La2AsTe (space group P4/mmm) by MACE-MPA-0 (machine-learned potential) -> single-crystal elastic constant C44 19.89 GPa, Poisson's ratio from the Hill-averaged bulk and shear moduli 0.266, polycrystalline longitudinal sound velocity 4.068 km s⁻¹, speed of sound (shear waves, polycrystal) 2.296 km s⁻¹, elastic-constant Debye temperature TD 240.1 K
V2WB6 (space group P6/mmm) by PBEsol -> single-crystal elastic constant C44 203.6 GPa, Poisson's ratio from the Hill-averaged bulk and shear moduli 0.224, polycrystalline longitudinal sound velocity 8.646 km s⁻¹, speed of sound (shear waves, polycrystal) 5.159 km s⁻¹, elastic-constant Debye temperature TD 847.5 K
Hg3ZnSe4 (space group I-42m) by PBEsol -> single-crystal elastic constant C44 25.15 GPa, Poisson's ratio from the Hill-averaged bulk and shear moduli 0.358, polycrystalline longitudinal sound velocity 3.203 km s⁻¹, speed of sound (shear waves, polycrystal) 1.507 km s⁻¹, elastic-constant Debye temperature TD 168.2 K
LaPtGe3 (space group I4mm) by SevenNet-l3i5 (machine-learned potential) -> single-crystal elastic constant C44 15.86 GPa, Poisson's ratio from the Hill-averaged bulk and shear moduli 0.406, polycrystalline longitudinal sound velocity 3.683 km s⁻¹, speed of sound (shear waves, polycrystal) 1.464 km s⁻¹, elastic-constant Debye temperature TD 179.8 K
Sc4In4Te7Se (space group R3m) by MACE-MPA-0 (machine-learned potential) -> single-crystal elastic constant C44 16.63 GPa, maximum zone-centre vibrational frequency of the computational cell 225.8 cm^-1, mixing enthalpy with respect to R3m ScInTe2 and R3m ScInSe2 -0.321 meV atom⁻¹, Poisson's ratio from the Hill-averaged bulk and shear moduli 0.240, polycrystalline longitudinal sound velocity 3.059 km s⁻¹, speed of sound (shear waves, polycrystal) 1.790 km s⁻¹
La2AuGe (space group P4/mmm) by MACE-MPA-0 (machine-learned potential) -> single-crystal elastic constant C44 16.30 GPa, Poisson's ratio from the Hill-averaged bulk and shear moduli 0.432
Na3Ba3As2Bi (space group P-62m) by PET-OMat-S (machine-learned potential) -> single-crystal elastic constant C44 22.10 GPa, Poisson's ratio from the Hill-averaged bulk and shear moduli 0.215, polycrystalline longitudinal sound velocity 3.373 km s⁻¹, speed of sound (shear waves, polycrystal) 2.034 km s⁻¹, elastic-constant Debye temperature TD 208.7 K
RbLi2SbBr6 (space group R-3) by MACE-MPA-0 (machine-learned potential) -> single-crystal elastic constant C44 5.23 GPa, Poisson's ratio from the Hill-averaged bulk and shear moduli 0.293, polycrystalline longitudinal sound velocity 2.739 km s⁻¹, speed of sound (shear waves, polycrystal) 1.482 km s⁻¹, elastic-constant Debye temperature TD 148.8 K
YGaGe (space group P3m1) by SevenNet-l3i5 (machine-learned potential) -> single-crystal elastic constant C44 33.48 GPa, Poisson's ratio from the Hill-averaged bulk and shear moduli 0.346, polycrystalline longitudinal sound velocity 4.200 km s⁻¹, speed of sound (shear waves, polycrystal) 2.036 km s⁻¹, elastic-constant Debye temperature TD 246.0 K
PtSbSe (space group P3m1) by PET-OMat-S (machine-learned potential) -> single-crystal elastic constant C44 14.27 GPa, Poisson's ratio from the Hill-averaged bulk and shear moduli 0.388, polycrystalline longitudinal sound velocity 3.141 km s⁻¹, speed of sound (shear waves, polycrystal) 1.343 km s⁻¹, elastic-constant Debye temperature TD 160.5 K
InGa3P3Sb (space group P3m1) by PBEsol -> single-crystal elastic constant C44 30.59 GPa, Poisson's ratio from the Hill-averaged bulk and shear moduli 0.273, Vickers hardness (empirical model) 5.413 GPa, polycrystalline longitudinal sound velocity 4.905 km s⁻¹, speed of sound (shear waves, polycrystal) 2.741 km s⁻¹, elastic-constant Debye temperature TD 317.5 K
BaMgAu2 (space group R-3m) by MACE-MPA-0 (machine-learned potential) -> single-crystal elastic constant C44 17.49 GPa, Poisson's ratio from the Hill-averaged bulk and shear moduli 0.285, polycrystalline longitudinal sound velocity 2.736 km s⁻¹, speed of sound (shear waves, polycrystal) 1.500 km s⁻¹, elastic-constant Debye temperature TD 164.8 K